Crystal  System  Theory  Remark  Result
4H-silicon carbide  point defect $\mathrm{Er_{Si}}$, 4H, Si(k) site, q = -1  r²SCAN  -  off-center displacement of Er 0.05 Å
adsorbed SiH$_{4}$ on unpassivated Ge(100) with a p(2×2) buckled-dimer reconstruction  undissociated, 0.78 molecules/nm²  rev-vdW-DF2//r2SCAN+rVV10  the same calculation in r2SCAN+rVV10 missed its lab check  electronic adsorption energy ΔE$_{ads}$, exothermic negative -0.28 eV
HOCO + H⁻ channel of DEA to gaseous HCOOH  parent molecule: formic acid  PBE0-D3(BJ)//ωB97X-D3(BJ)  not checked against measurements  thermodynamic threshold energy at 0 K 3.52 eV
amorphous InGaZnO$_{4}$ with a low mass density of 4.75 g cm⁻³  O atom (bonded to 2 In and 1 Ga; 3.15 Å from the defect) at an O vacancy holding one H (charge -1; as H on metal; the missing O was bonded to 3 In; nearest metals In at 2.0 Å, In at 2.2 Å, In at 2.3 Å, Ga at 3.2 Å and Zn at 3.6 Å)  r²SCAN  not checked against measurements; a learned potential made the glass; it may ionize in a larger cell; metals trap two of the electrons, and in HSE06 such forms are almost never as stable as charge +1; without the cell's charged background, about 0.2 eV higher per unit of positive charge; with the core hole its sign may differ  O 1s XPS binding energy shift (initial-state approximation) referenced to the mean of all O sites in the defect-free film -0.48 eV; O 1s BE shift (initial state only, same atom, defective minus pristine) 0.07 eV